DFT results

We ran r²SCAN+rVV10 on the strontium arsenide Sr₂As [I4/mmm, tetragonal] and found that its ⟨V_Bader⟩(Sr) is 22.8 Å³ and its ⟨V_Bader⟩(As) is 47.8 Å³.

When the gadolinium magnesium copper arsenide GdMgCuAs₂ [P3m1, trigonal] is calculated with r2SCAN, the ⟨V_Bader⟩(Gd) is 17.6 Å³, the ⟨V_Bader⟩(Mg) is 6.2 Å³, the ⟨V_Bader⟩(Cu) is 16.7 Å³ and the ⟨V_Bader⟩(As) is 31.8 Å³.

We ran r²SCAN+rVV10 on C19H17BrO2 [P-1] and found that its ⟨V_Bader⟩(C) is 10.1 Å³, its ⟨V_Bader⟩(H) is 6.6 Å³, its ⟨V_Bader⟩(O) is 16.2 Å³ and its ⟨V_Bader⟩(Br) is 34.4 Å³.

We ran r2SCAN on Ca₂Rh₂Zn₃Ga intermetallic [Cm, monoclinic] and found that its ⟨V_Bader⟩(Ca) is 14.1 Å³, its ⟨V_Bader⟩(Rh) is 23.2 Å³, its ⟨V_Bader⟩(Zn) is 18.9 Å³ and its ⟨V_Bader⟩(Ga) is 18.3 Å³.

We ran r²SCAN+rVV10 on C₁₈H₂₄N₄O₈S₂ [P1̄, triclinic] and found that its ⟨V_Bader⟩(C) is 10.4 Å³, its ⟨V_Bader⟩(H) is 4.7 Å³, its ⟨V_Bader⟩(O) is 18.0 Å³, its ⟨V_Bader⟩(N) is 13.7 Å³ and its ⟨V_Bader⟩(S) is 5.0 Å³.

When BaCu₆Al₁₂ intermetallic [R3̄m, rhombohedral] is calculated with r2SCAN, the ⟨V_Bader⟩(Ba) is 28.8 Å³, the ⟨V_Bader⟩(Cu) is 27.6 Å³ and the ⟨V_Bader⟩(Al) is 11.0 Å³.

When La₃NiGeS₇ [P1, triclinic] is calculated with r2SCAN, the ⟨V_Bader⟩(La) is 20.9 Å³, the ⟨V_Bader⟩(Ni) is 13.0 Å³, the ⟨V_Bader⟩(Ge) is 12.1 Å³ and the ⟨V_Bader⟩(S) is 26.7 Å³.

We ran r2SCAN on Mo₂Al₁₃ intermetallic [P1̄, triclinic] and found that its ⟨V_Bader⟩(Mo) is 26.9 Å³ and its ⟨V_Bader⟩(Al) is 14.2 Å³.

When CrV3O9 [C2/c] is calculated with r²SCAN+U, the ⟨V_Bader⟩(Cr) is 7.6 Å³, the ⟨V_Bader⟩(V) is 7.7 Å³ and the ⟨V_Bader⟩(O) is 17.1 Å³.

We ran r2SCAN on Sc₂IrCu intermetallic [P4/mmm, tetragonal] and found that its ⟨V_Bader⟩(Sc) is 10.4 Å³, its ⟨V_Bader⟩(Ir) is 25.3 Å³ and its ⟨V_Bader⟩(Cu) is 21.0 Å³.

When the barium europium zinc oxide Ba₅Eu₈Zn₄O₂₁ [I4/m, tetragonal] is calculated with r2SCAN, the ⟨V_Bader⟩(Ba) is 23.6 Å³, the ⟨V_Bader⟩(Eu) is 14.7 Å³, the ⟨V_Bader⟩(Zn) is 9.6 Å³ and the ⟨V_Bader⟩(O) is 13.8 Å³.

When Au₅GeSb₄ [I4/mmm, tetragonal] is calculated with r2SCAN, the ⟨V_Bader⟩(Au) is 23.7 Å³, the ⟨V_Bader⟩(Ge) is 18.0 Å³ and the ⟨V_Bader⟩(Sb) is 22.1 Å³.

We ran r2SCAN on the vanadium germanide VGe₂ [I4/mcm, tetragonal] and found that its ⟨V_Bader⟩(V) is 10.7 Å³ and its ⟨V_Bader⟩(Ge) is 18.6 Å³.

When the lead bismuth indium chloride PbBiInCl₆ [P3̄1c, trigonal] is calculated with r²SCAN+rVV10, the ⟨V_Bader⟩(Pb) is 24.6 Å³, the ⟨V_Bader⟩(Bi) is 20.4 Å³, the ⟨V_Bader⟩(In) is 31.3 Å³ and the ⟨V_Bader⟩(Cl) is 35.2 Å³.

We ran r²SCAN+rVV10 on the calcium cerium arsenide CaCeAs₂ [R3̄m, rhombohedral] and found that its ⟨V_Bader⟩(Ca) is 14.4 Å³, its ⟨V_Bader⟩(Ce) is 20.4 Å³ and its ⟨V_Bader⟩(As) is 35.1 Å³.

When PrCuAl₃ intermetallic [I4mm, tetragonal] is calculated with r2SCAN, the ⟨V_Bader⟩(Pr) is 21.5 Å³, the ⟨V_Bader⟩(Cu) is 25.7 Å³ and the ⟨V_Bader⟩(Al) is 16.1 Å³.